Simulation summary

Compound; Space group; Case; Theory; Remark; Result
BaAl2ZrO6; P4/mmm; -; DFT-PBE; -; reciprocal of the direction-averaged inverse hole effective mass 1.869 m_0
HgZnSiSe2S2; P-4; +3% biaxial strain in the (110) plane, other dimensions held; DFT-PBEsol; -; "reciprocal of the direction-averaged inverse hole effective mass 0.631 m_0; energy difference ΔE with respect to the unstrained lattice 10.76 meV atom⁻¹; half-trace of the in-plane stress tensor (compression negative) 2.561 GPa"
Sr2GaSbO6; P4/mbm; -; vdW-DF-cx; -; reciprocal of the direction-averaged inverse hole effective mass 1.352 m_0
Cs2BiSbO4; C2; C2 order with 33% unlike pairs; DFT-PBEsol; doubtful; reciprocal of the direction-averaged inverse hole effective mass 2.355 m_0
ZnSnO3; C2/m; -; DFT-PBEsol; doubtful; reciprocal of the direction-averaged inverse hole effective mass 2.857 m_0
Ba3ZrTi2O9; P4mm; +2.4% uniaxial strain along [100]; DFT-PBEsol; doubtful; reciprocal of the direction-averaged inverse hole effective mass 1.282 m_0
ordered In0.875Al0.125P0.875As0.125; Pm; +1% biaxial strain in the (001) plane; DFT-r2SCAN; -; "reciprocal of the direction-averaged inverse hole effective mass 0.196 m_0; energy difference ΔE with respect to the unstrained lattice 2.271 meV atom⁻¹; half-trace of the in-plane stress tensor (compression negative) 1.437 GPa"
Ge5SiN8; R-3m; -1.2% uniaxial strain along [1-100]; rSCAN; doubtful; reciprocal of the direction-averaged inverse hole effective mass 0.775 m_0